Calculated properties

According to harmonic transition-state theory on rev-vdW-DF2, the reaction Mo(C6H6)* → Mo(cyclo[CCHCHCHCHCH])* + H* on Mo(321) (remark: this method missed its lab check on barriers; an adsorbate's ring lies on the surface, and has nearly left its metal; the barrier may be too low, as DFT didn't follow the whole path) has a log10 of the forward rate constant in s⁻¹ (200 °C) of 6.4, a log10 of the forward rate constant in s⁻¹ (300 °C) of 7.6, a log10 of the forward rate constant in s⁻¹ (400 °C) of 8.5 and a log10 of the backward rate constant in s⁻¹ (300 °C, per site at unit coverages) of 3.5.

According to r2SCAN+rVV10, substitutional Cr on the Mo site of freestanding single-layer Janus MoSSe (2H phase) (remark: not checked against measurements) has a formation energy when neutral (from bcc Cr and bcc Mo) of 1.07 eV.

According to r2SCAN on HSE06 geometries, the vacancy–F complex (Vac_O–F_O) in zircon-type HfSiO4 (charge -2, spin 1/2, about Cs symmetry, nucleus: Hf with 6 O at 2.09 to 2.33 Å and 1 F at 2.23 Å, 3.4 Å from the atom with the most spin) (remark: hardly checked against measurements for such a metal; the orbital term is left out, and may be large; the isotropic part lacks core polarization) has an isotropic ¹⁷⁷Hf hyperfine coupling a of -21.3 MHz and an axial ¹⁷⁷Hf hyperfine coupling b (A∥ = a + 2b) of -0.54 MHz.

At the r2SCAN with HSE06 band edges level, a Ni substitutional on Mg in orthorhombic ordered Mg0.5Zn0.5O (Pmc2_1) (chemically ordered alloy) (remark: a further charge may be stable; this method missed its lab check) shows a highest stable charge of 1 e and a lowest stable charge of 0.00 e.

At the HSE06//r2SCAN+rVV10 level, the removal of one surface atom as TiF4(g) on TiO2(001) (anatase, initially bare) after HF adsorption to a surface coverage of 5.5 per square nanometer (simulation cell with a 1.28 nm² cross-section parallel to the surface) (remark: not checked against measurements; a rebuilt layer, which a real surface needn't reach; an upper bound; the starting surface has a lower form) shows a removal energy (at the easiest site found, with any ligands taken from the surface) of 2.08 eV.

At the PBEsol on HSE06 geometries level, Al on Hf's site next to Ta on Hf's site in HfZrO4 (Pc) (polar orthorhombic phase, Hf and Zr in alternate (001) planes, charge +1, spin 1/2, about C1 symmetry, nucleus: Al with 6 O at 1.91 to 1.98 Å, part of the defect, 1.95 Å from the atom with the most spin) (remark: the isotropic part lacks core polarization) shows an isotropic ²⁷Al hyperfine coupling a of -22.9 MHz and an axial ²⁷Al hyperfine coupling b (A∥ = a + 2b) of 0.69 MHz.

At the ωB97M(2) with measured sublimation enthalpies level, the reaction 1/2 [Cu(Me-amd)]2(g) + [Al(CH3)2Cl]2(g) → Cu(s) + Al(Me-amd)Cl2(g) + Al(CH3)3(g) + CH3(g) (Me-amd: N,N'-dimethylacetamidinate) (remark: the same calculation in ωB97M-V missed its lab check) shows a reaction enthalpy at 298 K of 1.42 eV.

At the r2SCAN+rVV10//rev-vdW-DF2 level, the reaction Mo(N(CH3)2)4* → Mo(N(CH3)2)3* + N(CH3)2* on Si-terminated tetragonal MoSi2(112) precovered with 1.2 N(CH3)2 per nm² (1.65 nm² of surface per periodic cell) (remark: the same calculation in rev-vdW-DF2 missed its lab check on clean surfaces' barriers; the saddle has no imaginary mode on a rigid slab; the barrier may be too low, as DFT didn't follow the whole path; the top lies below the separated reactants or products) shows an activation barrier from the adsorbed reactant of -0.04 eV, a reverse activation barrier from the separately adsorbed products of 2.51 eV and an energy of the transition state relative to the gas-phase reactant of -3.49 eV.

At the DFT-HSE06 level, N_O near the SiO2/Al0.25Ga0.75N polar-face interfaces (5.6 Å on the a-SiO2 side of interface 1, Al0.25Ga0.75N(0001) metal face, site bonded to 2 Si atoms) (remark: one site in one model) shows a net spin moment (charge state +1) of 2 μB, a length of the N atom's shortest bond, to Si (charge state +1) of 1.883 Å, an intrinsic atomic orbital (IAO) charge of the N atom (charge state +1) of -0.30 e and a largest Hirshfeld spin of one atom, on N (charge state +1) of 1.62 μB.

At the r2SCAN+rVV10 level, a C atom (in C7H11HfN; bonded to 3 H and N; one of 2 alike) of the adsorbed product of the step O-H* + O-Hf(C5H5)(NMe2)2* → (O)2Hf(C5H5)(NMe2)* + HNMe2 (earlier: HfCp(NMe2)3 binds at O-H and loses NMe2 as HNMe2) on a-HfO2 (6.7 OH/nm²) (adsorbed at a surface density of 0.84 × 10¹⁴ per cm²) (remark: one small patch, and a learned potential made the glass; the product may have lower forms) shows a shortest bond length C-H of 1.09 Å, a longest bond length C-H of 1.10 Å, a bond length C-N of 1.47 Å and a height above the adsorbate-free surface's top heavy atom of -0.2 Å.

At the DFT-HSE06 level, interstitial O near the interface of amorphous HfO2 on amorphous InGaZn4O7 (4.0 Å into the amorphous InGaZn4O7 from interface 2, bonded to 1 O at charge +2, bonded to 4 Zn at charge -2) (remark: one site in one model; this method missed its lab check) shows an isotropic O-17 hyperfine coupling of the atom with the most spin (charge state +2) of -44.2 MHz.

According to RPBE + transition-state theory with a kT/h prefactor, oxygen vacancy (V_O) in the vicinity of the SiO2/Si(001) interface (5.9 Å into the amorphous SiO2 from interface 1, total charge 0, reaction: Si-Si + a free H atom → Si• + H-Si, or a bridge of H) (remark: one path at one site in one model; more than one step, with one saddle converged; r2SCAN's zero-point terms may not suit the hybrids; not checked against measurements) has a log10 of the zero-point-corrected reverse rate per second (at 125 °C) of 1.9 and a log10 of the zero-point-corrected reverse rate per second (at 400 °C) of 6.6.

At the r2SCAN on r2SCAN+rVV10 geometries level, the adsorbed product of the step O-Zr(NMe2)3* + H2O → O-Zr(NMe2)2(OH)* + HNMe2 (earlier: Zr(NMe2)4 binds at O-H and loses NMe2 as HNMe2) on amorphous InGaZnO4 with 6.9 OH per nm² (coverage 0.86 per nm²) (remark: one small patch, and a learned potential made the glass; the surface is metastable, as it has a lower form; the product may have lower forms) shows a shift of the vacuum level by the adsorbate (relative to the adsorbate-free surface) of -0.47 eV.

At the RPBE//r2SCAN+rVV10 level, the ligand transfer F* + In(CH3)3 → CH3* + InF(CH3)2, which hands CH3 to a top Mg atom (originally bonded to 5 F) on MgF2 surface with (110) orientation (simulation cell with a 1.58 nm² cross-section parallel to the surface) (remark: r2SCAN+rVV10 missed its lab check on barriers; a higher saddle may lie on the way; no saddle was found; the ligand ends on another atom) shows an overall barrier (largest rise from any state to a later one, desorption included) of 1.68 eV.

At the r2SCAN+rVV10 level, the layered hexagonal polymorph of Zn0.67Mg0.33O (kept unbuckled) with lithium on 8.33% of the metal sites and 4.17% of the oxygen sites vacant for charge balance (fully relaxed Zn28Mg16Li4O46 supercell, one special quasi-random structure) shows an effective coordination number of Zn of 4.6, a mean bond length of Zn of 2.031 Å, an effective coordination number of Mg of 4.6, a mean bond length of Mg of 2.017 Å, an effective coordination number of Li of 3.3 and a mean bond length of Li of 1.947 Å.

According to LAK on r2SCAN geometries, a Ga atom (neighbours O at 1.86, 1.88, 1.89 and 1.92 Å; nearest metal Ga at 2.99 Å; 3.99 Å from the defect) at an O vacancy with one H 3.0 Å away (charge 0; as H on metal; the missing O was bonded to 3 Ga; the metals nearest to the vacant site are Ga at 1.2 Å, Ga at 1.8 Å, Ga at 2.5 Å, Ga at 3.1 Å and Ga at 3.2 Å) in amorphous-phase Ga2O3 (remark: not checked against measurements; a learned potential made the glass; the isotropic part lacks core polarization; this form is never the stable one in HSE06) has an isotropic ⁶⁹Ga hyperfine coupling of 37.3 MHz, a principal ⁶⁹Ga hyperfine value (smallest in size) of 35.0 MHz, a principal ⁶⁹Ga hyperfine value (middle in size) of 35.8 MHz and a principal ⁶⁹Ga hyperfine value (largest in size) of 41.1 MHz.

At the LAK on r2SCAN geometries level, a Zn atom (bonded to 4 O; to 5 O without the defect; 3.80 Å from the defect) at interstitial H (charge -1; as a hydroxyl; nearest metals Zn at 2.4 Å, Zn at 2.4 Å, In at 2.6 Å, In at 2.7 Å and Zn at 2.7 Å) in amorphous ternary oxide containing indium and zinc in a mole ratio of 1 to 2 (remark: such values missed their lab check; a learned potential made the glass; it may ionize in a larger cell; metals trap two of the electrons, and in HSE06 such forms are almost never as stable as charge +1; includes a lasting rearrangement of the glass) shows a quadrupole coupling C_Q of ⁶⁷Zn of 24.1 MHz.

At the r2SCAN+rVV10 level, the etch step XeF2(g) → F (on 1 Zn) + XeF (on 1 S) (XeF2 breaking its Xe-F bond) on adsorbate-free zinc-blende ZnS(110) surface (simulation cell with a 1.22 nm² cross-section parallel to the surface) shows a F-Xe distance at the transition state (a bond that the reaction breaks) of 2.42 Å and a lower bound on the transition state's imaginary frequency of 114 cm-1.

At the DFT-r2SCAN level, B on Mg's site next to Sc on Mg's site in MgO (Fm-3m) (charge +1, Cs symmetry, local vibrational mode: the 2nd highest of 3) (remark: its lab check passed, but had no case like this) shows an isotope shift of the harmonic wavenumber (¹⁰B in place of ¹¹B at the defect's B) of 22.4 cm-1.

According to r2SCAN+rVV10, one Sn adatom at the triangular-microfaceted B step of the Ag(111) surface (remark: this method missed its lab check on metal adatoms; one such structure, met by chance) has an adsorption energy from the free atom, once it has entered or rearranged the surface of -3.998 eV.

At the DD-PBE0 on HSE06 geometries level, vanadium (V, which isn't a vacancy) on Si's site next to interstitial C in 4H-SiC (P63mc) (4H polytype, charge +1, spin 1, on the quasi-cubic site of Si, about C3v symmetry, nucleus: Si with 4 C at 1.85 to 1.96 Å and 1 V at 2.58 Å, 2.58 Å from the atom with the most spin, mean of 3 alike) (remark: the ground state is unsure; the isotropic part lacks core polarization) shows an isotropic ²⁹Si hyperfine coupling a of -10.5 MHz and an axial ²⁹Si hyperfine coupling b (A∥ = a + 2b) of -1.56 MHz.

According to HSE06 on r2SCAN+rVV10 geometries, BeO, layered hexagonal, buckling suppressed by constraint, Zn dopant on 33.3% of cation sites (fully relaxed Be32Zn16O48 supercell, one special quasi-random structure) (remark: not checked against measurements) has an energy relative to the wurtzite phase of 236.3 meV per formula unit.

According to HISS, interstitial O near the interface of SiO2 on Si0.5Ge0.5(001) strained to Si (0.8 Å into the Si0.5Ge0.5 from interface 2, bonded to 2 Si at charge 0, bonded to 2 Si at charge -2, Fermi level at the VBM of Si0.5Ge0.5, against O2 molecules) (remark: one site in one model; the defect moves or rebonds away from this site; its depth differs with its charge; not checked against measurements) has a formation energy (charge -1) of -0.87 eV and a formation energy (charge -2) of 0.10 eV.

At the PBEsol ΔSCF on r2SCAN geometries level, a W atom (bonded to 1 O at 2.29 Å and 11 W at 2.72 to 3.32 Å; 2.9 Å from the defect's centre; 1.4 Å into the electrode from the electrode's outer plane that the polarization points towards) at a W vacancy (in the electrode's outer plane that the polarization points towards) in a stack of W(001)/orthorhombic Hf0.5Zr0.5O2/W(001) stack with 6.0 extra O atoms per nm² (remark: atoms' shifts narrowly missed their lab check; one small model of the interface; the stack has a lower, rebuilt form; includes a wider rearrangement of the stack; atoms move off their sites) shows a core-level W 4f binding-energy shift (relative to the same atom without the defect) of 0.35 eV, an initial-state part of the W 4f shift (relative to the same atom without the defect) of 0.48 eV and a final-state (screening) part of the W 4f shift (relative to the same atom without the defect) of -0.13 eV.